Calculated properties

r2SCAN+rVV10 run on organosilicate glass (SiCOH) with two methyl groups to three Si (modelled as Si27C18O45H54), one NO molecule, at one cell's bottleneck, centred 1.74 Å from the nearest atom of the undisturbed glass, closest contact O to H 2.51 Å (remark: not checked against measurements; the glass is a bond-switching model; the search can miss sites where the gas takes an electron or reacts; what the saddle joins is unconfirmed; the top is approximate, as no saddle converged) finished: permeation activation energy E_P (maximum along the most favorable pathway through the glass, measured from the free gas) = -0.10 eV, zero-point energy correction to the permeation barrier = 0.02 eV
r2SCAN on r2SCAN+rVV10 geometries run on SiO2 glass of ordinary density modelled by the bond-switching method, one NH3 molecule, passing through the bottleneck of one cell (ring of 8 Si and 8 O), centred 1.9 Å from the nearest atom of the undeformed glass, tightest contact N to Si at 2.04 Å (remark: not checked against measurements; the glass is a bond-switching model) finished: permeation activation energy E_P (maximum along the most favorable pathway through the glass, measured from the free gas) = 0.69 eV, percolation barrier for diffusion through the glass, measured from the deepest site = 1.39 eV